Computed values

Cd₆SSe₄Te(100) in C2, thickness t = 6.5 Å by r2SCAN meta-GGA => surface energy 0.4 J/m²
Ge₂Si₅C(010) in Cm, thickness t = 5.5 Å by DFT (PBEsol) (remark: doubtful: the cells may differ in a second way, such as a distortion that only some of them made, so their differences needn't come from the stated change) => surface energy 1.1 J/m²
FePtPdNi in R3m, (11-20) surface, 4.0 Å film by HSE06 hybrid DFT (remark: doubtful: it includes the strain energy of another functional's geometry) => surface energy 1.7 J/m²
MgZrRhZn(110) in F4̄3m, thickness t = 4.5 Å by MACE-MPA-0 (machine-learned potential) => surface energy 1.2 J/m²